Calculated properties

NaCl-type AgCl(001) surface, 8.2 Å thick film by DFT-PBEsol → surface energy σ 0.21 J/m2
CoMo(101) surface (P4/mmm), 17.0 Å thick film by DFT-PBE (remark: doubtful: it includes the strain energy of another functional's geometry) → surface energy σ 2.56 J/m2
GeSiW(010) surface (Cmcm), 12.1 Å thick film by MACE-MPA-0 (machine-learned potential) → surface energy σ 1.67 J/m2
Bi2O2Te(100) surface (I4/mmm), 7.9 Å thick film by DFT (LDA) → surface energy σ 0.67 J/m2
alpha-F2Pb(010) surface (Pnma), 3.9 Å thick film by PET-MAD-S 1.6 (machine-learned potential) → surface energy σ 0.27 J/m2
InO3Sc(10-10) surface (P63/mmc), 12.0 Å thick film by MACE-MPA-0+D3(BJ) (machine-learned potential) → surface energy σ 1.38 J/m2
BaBrCl(100) surface (P4/nmm), 7.4 Å thick film by PET-OMAD-S (machine-learned potential) → surface energy σ 0.26 J/m2
ordered Ga0.5Al0.5P(11-20) surface (P3m1), 5.8 Å thick film by SevenNet-0+D3(BJ) (machine-learned potential) → surface energy σ 1.00 J/m2
α-CuInSe2(110) surface, 6.2 Å thick film by PBE+D3(BJ) (remark: doubtful: it includes the strain energy of another functional's geometry) → surface energy σ 0.60 J/m2
IrSi2Ti(001) surface (P21/m), 12.0 Å thick film by PET-OMat-S (machine-learned potential) → surface energy σ 1.82 J/m2
FeHSe2(010) surface (Pnnm), 8.9 Å thick film by DFT-PBE → surface energy σ 0.28 J/m2
MoNb(010) surface (Cmmm), 11.5 Å thick film by DFT-PBE → surface energy σ 2.47 J/m2
nickeline (AsNi) (P63/mmc), (11-20) facet, 3.6 Å thick film by DFT-PBEsol → surface energy σ 0.81 J/m2
GeSe2(010) surface (Fdd2), 21.3 Å thick film by PBE+D3 (remark: doubtful: it includes the strain energy of another functional's geometry) → surface energy σ 0.33 J/m2
O2Zr(100) surface (P42/nmc), 3.6 Å thick film by r²SCAN+rVV10 (remark: doubtful: it includes the strain energy of another functional's geometry) → surface energy σ 1.24 J/m2; vs experiment: O2Zr (tetragonal, P42/nmc): mean surface energy 0.9 J/m² (powder, nanostructure, surface enthalpy, nanocrystalline, area from XRD crystallite size, oxide melt solution calorimetry)
θ-Al2Cu(101) surface, 5.7 Å thick film by EAM (force field) → surface energy σ 1.22 J/m2
C2SiW(11-20) surface (P3m1), 9.3 Å thick film by DFT-PBE (remark: doubtful: it includes the strain energy of another functional's geometry) → surface energy σ 2.01 J/m2
PdNiSi2 (P21), (100) surface, 13.5 Å film by DFT (LDA) → surface energy σ 1.34 J/m2
Mn3Sn(0001) surface (P63/mmc), 4.2 Å thick film by RPBE (remark: doubtful: it includes the strain energy of another functional's geometry) → surface energy σ 1.20 J/m2
orthorhombic LaO3Sc(001) surface, 8.5 Å thick film by SevenNet-l3i5 (machine-learned potential) → surface energy σ 1.03 J/m2
Pb4Se4SnTe(11-20) surface (R3m), 8.7 Å thick film by PET-OMat-S (machine-learned potential) → surface energy σ 0.21 J/m2
Ta2VC3 (Immm), (001) surface, 4.6 Å film by DFT-PBEsol → surface energy σ 3.93 J/m2
NNb(110) surface (I41md), 5.1 Å thick film by PW91 (remark: doubtful: it includes the strain energy of another functional's geometry) → surface energy σ 2.72 J/m2
CuP2(110) surface (P21/c), 10.6 Å thick film by DFT-PBEsol → surface energy σ 0.84 J/m2
dhcp Al (P63/mmc), (10-10) surface, 12.4 Å film by MEAM (force field) → surface energy σ 0.65 J/m2; vs experiment: Al (Fm-3m): mean surface energy 1.14 J/m² (at 23-32% of melting temperature, possibly oxidized surface, void annealing)
HfPdSi(001) surface (Pnma), 3.8 Å thick film by DFT-PBE → surface energy σ 2.15 J/m2
CSi5(11-20) surface (P3m1), 3.6 Å thick film by PET-OMAD-S (machine-learned potential) (remark: doubtful) → surface energy σ 0.84 J/m2
C49-Si2Ti(001) surface, 5.3 Å thick film by DFT (LDA) (remark: doubtful: it includes the strain energy of another functional's geometry) → surface energy σ 2.05 J/m2
Co2NiSi6(11-20) surface (P-3m1), 5.6 Å thick film by DFT-PBEsol → surface energy σ 1.90 J/m2
Ta(111) surface (Im-3m), 13.3 Å thick film by PET-OMat-S (machine-learned potential) → surface energy σ 2.54 J/m2; vs experiment: Ta (Im-3m): mean surface energy 2.5 J/m² (at the melting point)
δ-Al3Ni2(0001) surface, 4.9 Å thick film by DFT (LDA) (remark: doubtful: it includes the strain energy of another functional's geometry) → surface energy σ 1.87 J/m2
HfNb3Ti2C6 (C2/m), (100) surface, 6.6 Å film by PET-OMat-S (machine-learned potential) → surface energy σ 1.57 J/m2